DFT results

At the r2SCAN ΔSCF level, an O atom (of a hydroxyl; neighbours Zn at 1.97 Å (which has 4 O), Zn at 2.17 Å (5 O), Zn at 2.37 Å (5 O); H at 0.985 Å; 0.98 Å from the defect) at interstitial H (charge -1; as a hydroxyl; nearest metals Zn at 2.3 Å, Zn at 2.4 Å, Zn at 2.5 Å, Zn at 2.7 Å and Zn at 2.9 Å) in amorphous In-Zn oxide (In:Zn = 1:3) (remark: a learned potential made the glass; it may ionize in a larger cell; metals trap two of the electrons, and in HSE06 such forms are almost never as stable as charge +1; includes a lasting rearrangement of the glass; without the cell's charged background, about 0.2 eV higher per unit of positive charge) shows a core-level O 1s binding-energy shift (relative to its element's mean in the defect-free film) of 0.16 eV.

At the r²SCAN level, a complex of a substitutional C impurity at the O site and a substitutional B impurity at the Si site (C_O–B_Si) in alpha-quartz silica (charge state 0, C1 symmetry) shows a mean distance from B to 2 O neighbours (for the defect's B) of 1.359 Å, a bond length C-O (at the defect) of 1.402 Å and a net spin moment of 1 μB.

At the r2SCAN-D4//ωB97X-D3(BJ) level, the gas-phase dissociative ionization e⁻ + CrCp → Cr⁺ + Cp + 2 e⁻ (remark: not checked against measurements) shows a thermochemical threshold energy at 0 K of 9.59 eV.

According to B3LYP-D4/C-PCM, the second transition state in the aqueous cleavage of the Si-P bond of SiH2(OH)-PH2 (a cluster model of phosphorus-doped silicon) by HF (3 further explicit waters, etchant at 1 mol/L, associative path; at this point: Si-P breaks and H transfer) has a Si-P distance (bond to the leaving group) of 2.478 Å and a magnitude of the imaginary frequency of 954 cm-1.